With HSE06 on r²SCAN geometries, we obtain for substitutional As on the Si site at the C-core 90° Shockley partial in carborundum (F-43m) (Burgers vector 1/6⟨112⟩, line along ⟨110⟩, glide plane (111), core structure: glide set, with the double-period reconstruction, one defect per 12.3 Å of line) (remark: the same calculation in r2SCAN missed its lab check in Si) a binding energy to the dislocation (positive if they attract, charge +1) of 0.25 eV.
With r²SCAN, we obtain for Be substituting for Ga at an undissociated basal screw dislocation in gallium mononitride (P63mc) (Burgers vector 1/3⟨11-20⟩, line along ⟨11-20⟩, core structure: shuffle set, in the middle of a six-membered ring, one defect per 12.7 Å of line) (remark: this method missed its lab check in Si) a binding energy to the dislocation (positive if they attract, charge -1) of 0.71 eV.
Calculations on Bi substituting for Si at the vacancy-type Frank partial dislocation in elemental silicon (Fd-3m) (Burgers vector 1/3⟨111⟩, line along ⟨110⟩, fault plane (111), core structure: 5/7 ring, with every atom fourfold, one defect per 15.4 Å of line) with HSE06 on r²SCAN geometries (remark: the same calculation in r2SCAN missed its lab check) yield a binding energy to the dislocation (positive if they attract, Fermi level 0.17 eV above the valence band) of 0.73 eV and a binding energy to the dislocation (positive if they attract, Fermi level 0.92 eV above the valence band) of 0.84 eV.
With HSE06 on r²SCAN geometries, we obtain for V_Ga at the Ga core of the perfect 60° dislocation in gallium monoarsenide (F-43m) (Burgers vector 1/2⟨110⟩, line along ⟨110⟩, glide plane (111), core structure: glide set, with a 5/7 ring and a single period, one defect per 16.0 Å of line) (remark: the same calculation in r2SCAN missed its lab check in Si; includes the potential of a charged line, which depends on the cell) a binding energy to the dislocation (positive if they attract, Fermi level at mid-gap, charge -1 at the core and -2 in the bulk) of 2.53 eV, a binding energy to the dislocation (positive if they attract, charge -1) of 2.81 eV and a binding energy to the dislocation (positive if they attract, charge -3) of 1.61 eV.
With HSE06 on r²SCAN geometries, we obtain for Be_In at the In core of the perfect 60° dislocation in indium monophosphide (F-43m) (Burgers vector 1/2⟨110⟩, line along ⟨110⟩, glide plane (111), core structure: glide set, with a 5/7 ring and a single period, one defect per 16.7 Å of line) (remark: the same calculation in r2SCAN missed its lab check in Si; includes the potential of a charged line, which depends on the cell) a binding energy to the dislocation (positive if they attract, charge -1) of 0.56 eV.
Calculations on scandium on the aluminum sublattice at a threading edge dislocation with b = 1/3⟨11-20⟩ in aluminium nitride (P63mc) (Burgers vector 1/3⟨11-20⟩, line along [0001], glide plane (1-100), core structure: 4 ring, one defect per 10.0 Å of line) with HSE06 on r²SCAN geometries (remark: the same calculation in r2SCAN missed its lab check in Si; the clean core has a lower form, which was corrected for) yield a binding energy to the dislocation (positive if they attract, Fermi level 0.5 eV above the valence band) of 2.33 eV and a binding energy to the dislocation (positive if they attract, Fermi level 3.72 eV above the valence band) of 2.33 eV.
Calculations on Y_Ta at the 1/2⟨111⟩ edge dislocation in elemental tantalum (Im-3m) (Burgers vector 1/2⟨111⟩, line along ⟨112⟩, glide plane (110), one defect per 8.0 Å of line) with PBEsol (remark: the same calculation in r2SCAN missed its lab check) yield a binding energy to the dislocation (positive if they attract) of 1.23 eV.